1. YLuSi2O7 (space group C2/m), -1.5% biaxial strain in the (100) plane, other dimensions held: r2SCAN meta-GGA directional harmonic mean hole mass ⟨1/m$_h$*⟩⁻¹ 2.807 mₑ, E(ε) − E(0) 7.360 meV atom⁻¹, average of the two in-plane principal stresses (tension taken as positive) -5.667 GPa
2. YLuAl2O6 (space group P-3m1), +1.6% biaxial strain in the (10-10) plane, other dimensions held: mBJ directional harmonic mean hole mass ⟨1/m$_h$*⟩⁻¹ 1.681 mₑ
3. GeSi7 (space group Amm2), +1% biaxial strain in the (100) plane: GFN1-xTB (tight binding) (remark: doubtful: the gap is so narrow that the bands may be inverted) directional harmonic mean hole mass ⟨1/m$_h$*⟩⁻¹ 0.280 mₑ
4. Pb$_3$Zr$_2$TiO$_9$ (space group Amm2): DFT (PBE) directional harmonic mean hole mass ⟨1/m$_h$*⟩⁻¹ 0.585 mₑ
5. AuCu5Cl6 (space group P3m1): GFN1-xTB (tight binding) directional harmonic mean hole mass ⟨1/m$_h$*⟩⁻¹ 3.884 mₑ
6. MgY$_2$Te$_4$ (space group P$\bar{6}$m2): MS2 directional harmonic mean hole mass ⟨1/m$_h$*⟩⁻¹ 0.775 mₑ
7. ordered Ga$_{1.5}$Al$_{1.5}$Sb$_{1.5}$As$_{0.5}$Bi (space group Cm), under 4.5 GPa pressure: DFT (PBE) directional harmonic mean hole mass ⟨1/m$_h$*⟩⁻¹ 0.089 mₑ
8. Ba$_3$Al$_2$ZrO$_8$ (space group Cm), in the unit cell of Ba$_3$Al$_2$TiO$_8$: DFT (PBEsol) directional harmonic mean hole mass ⟨1/m$_h$*⟩⁻¹ 2.842 mₑ
9. Mg$_2$CrSeO$_8$ (space group Amm2), in the unit cell of Mg$_2$CrWO$_8$: DFT (PBE) (remark: doubtful) directional harmonic mean hole mass ⟨1/m$_h$*⟩⁻¹ 2.186 mₑ
10. SnZnSSe (space group P3m1): DFT-LDA (remark: doubtful: the gap is so narrow that the bands may be inverted) directional harmonic mean hole mass ⟨1/m$_h$*⟩⁻¹ 0.469 mₑ
11. CaZn$_2$P$_2$ (space group P$\bar{3}$m1), +1.5% (11$\bar{2}$0) biaxial strain: GLLB-SC directional harmonic mean hole mass ⟨1/m$_h$*⟩⁻¹ 0.259 mₑ
12. ordered Mg$_{0.5}$Cd$_{0.5}$Al$_2$O$_4$ (space group F$\bar{4}$3m): DFT-LDA directional harmonic mean hole mass ⟨1/m$_h$*⟩⁻¹ 1.051 mₑ
13. Cs$_2$AgBiIBr$_5$ (space group I4mm): PBE+D3(BJ) directional harmonic mean hole mass ⟨1/m$_h$*⟩⁻¹ 0.333 mₑ
14. Ge8SSe7 (space group Cm): rev-vdW-DF2 directional harmonic mean hole mass ⟨1/m$_h$*⟩⁻¹ 0.378 mₑ
15. Na$_2$HfMoO$_6$ (space group R3): DFT (PBEsol) (remark: doubtful) directional harmonic mean hole mass ⟨1/m$_h$*⟩⁻¹ 4.155 mₑ
16. ordered Ge$_{0.25}$Si$_{0.75}$O$_2$ (space group P3), -1% (0001) biaxial strain: DFT (PBE) directional harmonic mean hole mass ⟨1/m$_h$*⟩⁻¹ 1.940 mₑ, E(ε) − E(0) 0.957 meV atom⁻¹, average of the two in-plane principal stresses (tension taken as positive) -0.696 GPa
17. SnC (space group R3m), (0001) in-plane biaxial strain of +1.5%, no out-of-plane cell relaxation: DFT (PBE) directional harmonic mean hole mass ⟨1/m$_h$*⟩⁻¹ 0.135 mₑ, E(ε) − E(0) 7.109 meV atom⁻¹, average of the two in-plane principal stresses (tension taken as positive) 4.467 GPa
18. ordered In$_{0.125}$Ga$_{0.75}$Al$_{0.125}$N (space group Cm), ε = +3% along [100], all other strain components zero: LAK directional harmonic mean hole mass ⟨1/m$_h$*⟩⁻¹ 0.633 mₑ
19. Sc$_2$Ge$_2$Se$_5$ (space group P$\bar{3}$m1): GLLB-SC directional harmonic mean hole mass ⟨1/m$_h$*⟩⁻¹ 0.459 mₑ
20. Ba$_2$TiSnO$_6$ (space group Amm2), [001] axis strained uniaxially by +2%: DFT (PBE) (remark: doubtful) directional harmonic mean hole mass ⟨1/m$_h$*⟩⁻¹ 1.220 mₑ
21. PbSb$_2$O$_6$ (space group P$\bar{3}$1m), +2.4% (10$\bar{1}$0) biaxial strain: r2SCAN+rVV10+SOC directional harmonic mean hole mass ⟨1/m$_h$*⟩⁻¹ 0.671 mₑ, E(ε) − E(0) 8.576 meV atom⁻¹, average of the two in-plane principal stresses (tension taken as positive) 3.860 GPa
22. NaLiSb2F12 (space group R-3m), +0.8% biaxial strain in the (10-10) plane: RPBE (remark: doubtful) directional harmonic mean hole mass ⟨1/m$_h$*⟩⁻¹ 5.107 mₑ
23. GaAl3B2P6 (space group Cm), -1.5% biaxial strain in the (100) plane: DFT (PBE) directional harmonic mean hole mass ⟨1/m$_h$*⟩⁻¹ 0.385 mₑ, E(ε) − E(0) 4.781 meV atom⁻¹, average of the two in-plane principal stresses (tension taken as positive) -2.960 GPa
24. K$_2$AgFeF$_6$ (space group Fm$\bar{3}$m): DFT (PBE) (remark: not the ground state; doubtful) directional harmonic mean hole mass ⟨1/m$_h$*⟩⁻¹ 1.171 mₑ
25. ordered Hf$_{0.75}$Zr$_{0.25}$O$_2$ (space group P$\bar{4}$m2), +1.5% (100) biaxial strain: DFT (PBEsol) directional harmonic mean hole mass ⟨1/m$_h$*⟩⁻¹ 1.186 mₑ, E(ε) − E(0) 4.137 meV atom⁻¹, average of the two in-plane principal stresses (tension taken as positive) 4.260 GPa
26. ordered YGa$_{0.5}$In$_{0.5}$N$_2$ (space group Cm): r2SCAN meta-GGA directional harmonic mean hole mass ⟨1/m$_h$*⟩⁻¹ 0.600 mₑ
27. Cs$_2$BaSnI$_6$ (space group P4/m): DFT (PBE) directional harmonic mean hole mass ⟨1/m$_h$*⟩⁻¹ 0.344 mₑ
28. CsSi (space group I4$_1$/acd), (100) in-plane biaxial strain of +2.25%, no out-of-plane cell relaxation: DFT (PBE) directional harmonic mean hole mass ⟨1/m$_h$*⟩⁻¹ 1.233 mₑ
29. Ba$_2$BiTaO$_6$ (space group Amm2), in the unit cell of Pb$_2$BiTaO$_6$: DFT-LDA (remark: doubtful) directional harmonic mean hole mass ⟨1/m$_h$*⟩⁻¹ 0.273 mₑ
30. rhombohedral BiAlO3 (space group R3c), -2.25% biaxial strain in the (0001) plane, other dimensions held: DFT (PBEsol) directional harmonic mean hole mass ⟨1/m$_h$*⟩⁻¹ 1.461 mₑ, E(ε) − E(0) 16.66 meV atom⁻¹, average of the two in-plane principal stresses (tension taken as positive) -10.82 GPa
31. CdVAsO$_6$ (space group P$\bar{1}$): PBE+U (remark: doubtful) directional harmonic mean hole mass ⟨1/m$_h$*⟩⁻¹ 1.455 mₑ
32. Al2NP (space group P-6m2): PBE+D3(BJ) (remark: doubtful) directional harmonic mean hole mass ⟨1/m$_h$*⟩⁻¹ 1.208 mₑ